Computed values

L12 FePd3 (space group Pm-3m), Al substituting for Fe, 1 in 8 by PET-OMat-S (machine-learned potential) -> substitution energy -2.04 eV
Cs3RbGe2Cl6Br2 (space group Amm2) by DFT-LDA (remark: doubtful: it includes the strain energy of another functional's geometry) -> energy of mixing from Cs2GeCl3Br and Rb2GeCl3Br in the I4mm structure 2.266 meV/atom
Ti2TaZn (space group P4/mmm) by AM05 (remark: doubtful: it includes the strain energy of another functional's geometry) -> formation energy -0.06 eV per atom
Ta2Mo(110) surface (space group I4/mmm), film thickness 4.5 Å by r2SCAN+SOC -> work function 4.60 eV
CuAlTe2, neutral Te vacancy defect (site 1 of 2) in a sheet, 36-atom host supercell by r2SCAN+D3(BJ) -> electron affinity 3.53 eV
Sc5SiSe4 (space group I4/m) by DFT (PBEsol) -> density of states within about 0.4 eV of the Fermi level 0.473 states/eV per atom
Ti2Pt3Zn (space group C2/m) by hybrid DFT (HSE06) -> computed band gap 0.00 eV
AsP (space group R-3m), ultrathin sheet, 2 monolayers by BEEF-vdW -> electron affinity 4.59 eV